First-principles data

Calculations on trigonal Al4TeSe2S (P3m1) with HSE06@PBE yield a calculated Eg of 1.20 eV.
With DFT-LDA, we obtain for Ga2Al2SbAs3 (R3m) (+1.5% biaxial strain in the (11-20) plane) (remark: doubtful: the gap is so narrow that the bands may be crossed or inverted) a calculated Eg of 0.07 eV.
Calculations on tetragonal ScAlN2 (P4/mmm) with GW (G0W0 from PBE) yield a calculated Eg of 1.63 eV.
With DFT (PBE), we obtain for a 2D sheet of germanium monosulfide (on the lattice of GeSe) a calculated Eg of 1.71 eV.
With GW (G0W0 from PBE), we obtain for rhombohedral ScInAl2O6 (R3) a calculated Eg of 5.28 eV.
Calculations on tetragonal TlGaAs2 (P4/mmm) (on the lattice of TlInAs2) with DFT (PBEsol) yield a calculated Eg of 0.00 eV.
With B3LYP, we obtain for SnSiC2 (P-4m2) a calculated Eg of 2.58 eV.
With DFT (PBEsol), we obtain for tetragonal ditantalum silicide (I4/mcm) (+1% biaxial strain in the (100) plane) a calculated Eg of 0.00 eV. Experiment gives unstrained Ta2Si (I4/mcm) a band gap of 0 eV (metallic, no gap).